First-principles data

Within DFT (PBEsol), ScPt₂Ga (space group P4/mmm) is found to have an E_f of -0.95 eV per atom.
AuCu₂Zn (space group P4/mmm) was studied in optB88-vdW, where its volume per atom equals 13.9 Å³/atom.
Within rMS-RPBEl, HfNbC₂ (space group P6̄m2) is found to have an E_f of -0.58 eV per atom.
tetragonal SiS₂ was studied in mBJ, where its calculated smallest direct gap equals 4.237 eV.
La₂TiNbGe₂ (space group P4̄m2) (constrained to the Y₂TiNbGe₂ lattice) was studied in r2SCAN+D3(BJ), where its calculated band gap equals 0.00 eV.
Within DFT-LDA, ordered Ge₀.₂Si₀.₈C (space group P3m1) is found to have an E_f of -0.13 eV per atom.
Within DFT (PBEsol), tetragonal YC2 (space group I4/mmm) (+2% uniaxial strain along [110]) (remark: without LO-TO splitting) is found to have a highest-frequency Γ mode without LO–TO splitting of 1650 cm⁻¹.
Within rMS-RPBEl, AgAl₃As₂Se₂ (space group P4̄m2) is found to have a calculated smallest direct gap of 1.437 eV.